Calculated properties

Within r²SCAN on r²SCAN+rVV10 geometries, a C atom (in C6H18HfN3; bonded to 3 H and N; one of 6 alike) of the adsorbed product of the step O-H* + HfCp(NMe2)3 → O-Hf(NMe2)3* + CpH on α-cristobalite SiO₂(101) surface with 4.9 single silanol groups per nm² (coverage 0.61 per nm²) (remark: the product may have lower forms) is found to have a ground-state Bader charge of C of 0.37 e, a Bader charge of C with the core hole (hole charge included) of -0.78 e, an adsorbate Bader electron gain in the core-hole state (overstates charge transfer) of 0.10 and a difference between the highest and lowest initial-state C 1s shifts of like atoms of 0.33 eV.

A C atom (bonded to 2 H, N and C; one of 2 alike) of intact adsorbed SiH3(NEt2) on a-Al₂O₃ functionalized with OH at 7.2 groups/nm² (coverage 0.90 per nm²) was studied in r²SCAN on r²SCAN+rVV10 geometries (remark: one small patch, and a learned potential made the glass; the surface is metastable, as it has a lower form), where its ground-state Bader charge of C equals 0.33 e, its Bader charge of C with the core hole (hole charge included) equals -0.81 e, its adsorbate Bader electron gain in the core-hole state (overstates charge transfer) equals 0.10 and its difference between the highest and lowest initial-state C 1s shifts of like atoms equals 0.10 eV.

Within r²SCAN on r²SCAN+rVV10 geometries, a C atom (bonded to 3 H and O) of intact adsorbed MeOH on bare Si(100), with buckled dimers (p(2×2)) (coverage 0.85 per nm²) is found to have a ground-state Bader charge of C of 0.35 e.

A C atom (bonded to 3 H and Al, and to Ir of the surface) of intact adsorbed AlMe2(OiPr) on clean (111) surface of iridium (coverage 0.98 per nm²) was studied in r²SCAN on r²SCAN+rVV10 geometries (remark: partly dissociated, with a bond stretched by over 18%), where its ground-state Bader charge of C equals -0.37 e, its Bader charge of C with the core hole (hole charge included) equals -1.20 e and its adsorbate Bader electron gain in the core-hole state (overstates charge transfer) equals 0.68.

A C atom (bonded to 3 H and N; one of 6 alike) of gaseous (tert-butyl)tris(dimethylamido)tin (Sn(tBu)(NMe2)3) (isolated molecule) was studied in r²SCAN on r²SCAN+rVV10 geometries, where its ground-state Bader charge of C equals 0.42 e, its Bader charge of C with the core hole (hole charge included) equals -0.73 e and its difference between the highest and lowest initial-state C 1s shifts of like atoms equals 0.26 eV.

A C atom (in C11H22HfN3; bonded to 3 H and N; one of 6 alike) of reacted HfCp(NMe2)3 (split into C11H22HfN3 (on Al and Ru) and H (on Ru)) on clean RuAl(110) slab (coverage 1.00 per nm²) was studied in r²SCAN on r²SCAN+rVV10 geometries (remark: other products may be lower), where its ground-state Bader charge of C equals 0.32 e, its Bader charge of C with the core hole (hole charge included) equals -0.80 e, its adsorbate Bader electron gain in the core-hole state (overstates charge transfer) equals 0.55 and its difference between the highest and lowest initial-state C 1s shifts of like atoms equals 0.26 eV.

Within r²SCAN on r²SCAN+rVV10 geometries, a C atom (in CH3; bonded to 3 H, and to 3 Ru of the surface) of the adsorbed product of the step InMe3 → InMe2* + Me* on clean (0001) surface of ruthenium (coverage 0.99 per nm²) (remark: the product may have lower forms) is found to have a ground-state Bader charge of C of -0.45 e, a Bader charge of C with the core hole (hole charge included) of -1.20 e and an adsorbate Bader electron gain in the core-hole state (overstates charge transfer) of 0.71.

A C atom (bonded to O and W, and to O of the surface) of intact adsorbed W(CO)6 on bare MgO(100) (coverage 0.71 per nm²) was studied in r²SCAN on r²SCAN+rVV10 geometries (remark: less sure, as electrons probably drifted into a level that the hole pulls down), where its Bader charge of C with the core hole (hole charge included) equals 0.29 e and its adsorbate Bader electron gain in the core-hole state (overstates charge transfer) equals 0.62.

A C atom (in C9H24HfN3; bonded to 3 H and C; C-C 1.52 Å) of the adsorbed product of the step Hf(NEtMe)4 → Hf(NEtMe)3* + NEtMe* on bare Ge(100), with buckled dimers (p(2×2)) (coverage 0.78 per nm²) was studied in r²SCAN on r²SCAN+rVV10 geometries (remark: the product may have lower forms), where its ground-state Bader charge of C equals 0.03 e, its Bader charge of C with the core hole (hole charge included) equals -1.12 e and its adsorbate Bader electron gain in the core-hole state (overstates charge transfer) equals 0.34.

Within r²SCAN on r²SCAN+rVV10 geometries, a C atom (in CH3Al; bonded to 3 H and Al) of reacted AlMe3 (split into CH3Al (on Co and Si) and 2 × CH3 (on Si)) on adsorbate-free CoSi₂(111) cut to expose an intact Si-Co-Si sandwich layer (coverage 0.91 per nm²) (remark: other products may be lower) is found to have a ground-state Bader charge of C of -0.70 e, a Bader charge of C with the core hole (hole charge included) of -1.35 e and an adsorbate Bader electron gain in the core-hole state (overstates charge transfer) of 0.53.

Within r2SCAN, interstitial carbon diffusion in TiAl (P4/mmm) (at the highest saddle for diffusion within the (001) plane, C next to 2 Al and 2 Ti) (remark: run without spin, though r2SCAN would give the crystal moments) is found to have a C Bader charge of -2.59 e and a C Bader volume of 15.7 Å^3.

Within r²SCAN on r²SCAN+rVV10 geometries, a C atom (bonded to 3 H and C; 2.9 Å above the adsorbate-free surface's top heavy atom) of intact adsorbed AlEt3 on bare Cu(111) (coverage 1.14 per nm²) is found to have a ground-state Bader charge of C of -0.01 e, a Bader charge of C with the core hole (hole charge included) of -1.11 e and an adsorbate Bader electron gain in the core-hole state (overstates charge transfer) of 0.49.

A C atom (in C3H9Si; bonded to 3 H and Si; one of 2 alike) of the adsorbed product of the step SiMe3(NMe2) → SiMe3* + NMe2* on bare hexagonal La₂O₃(0001) surface (coverage 0.83 per nm²) was studied in r²SCAN on r²SCAN+rVV10 geometries (remark: the product may have lower forms; a little less sure, as it converged slowly), where its Bader charge of C with the core hole (hole charge included) equals -1.42 e and its adsorbate Bader electron gain in the core-hole state (overstates charge transfer) equals 0.14.

A C atom (bonded to H and 2 C; one of 5 alike) of intact adsorbed aniline on hydroxylated monoclinic HfO₂(1̄11) surface (2.3 terminal OH/nm², 2.3 bridging OH/nm²) (coverage 0.76 per nm²) was studied in r²SCAN on r²SCAN+rVV10 geometries, where its ground-state Bader charge of C equals -0.01 e, its Bader charge of C with the core hole (hole charge included) equals -1.24 e, its adsorbate Bader electron gain in the core-hole state (overstates charge transfer) equals 0.10 and its difference between the highest and lowest initial-state C 1s shifts of like atoms equals 0.22 eV.

The hydrogen–oxygen complex (Hᵢ–O_C) in 4H-SiC (4H polytype, charge +1, on the C site with 4 Si at 1.88 to 1.90 Å) was studied in r2SCAN, where its average net Bader charge of 2 carbon atoms at a distance of 3.2 Å from the defect centre equals -2.73 e, its average net Bader charge of 2 silicon atoms at a distance of 3.3 Å from the defect centre equals 2.74 e, its Bader charge of one C atom 3.4 Å from the defect center equals -2.74 e and its Bader charge of one C atom 3.5 Å from the defect center equals -2.74 e.

Within r²SCAN on r²SCAN+rVV10 geometries, a C atom (bonded to H, N and 2 C; one of 2 alike) of intact adsorbed SiH3(NiPr2) on Mo(110)-(2×1) with 0.5 ML of O in threefold hollow sites (coverage 0.89 per nm²) (remark: at best metastable, as a reacted form is lower) is found to have a ground-state Bader charge of C of 0.37 e and a difference between the highest and lowest initial-state C 1s shifts of like atoms of 0.06 eV.